Computed values

Crystal  Symmetry  System  Functional  Remark  ZPE-uncorrected E_bind(C_i–vacancy) with attraction taken as positive [eV]  Binding energy E_b between the vacancy and the C interstitial (zero-point vibrations included, positive if binding is favourable) [eV]
nickel monosilicide (NiSi)  Pnma  C bound to the Si vacancy, nearest neighbors of C: 5 Ni  r2SCAN  not checked against measurements  1.49  1.53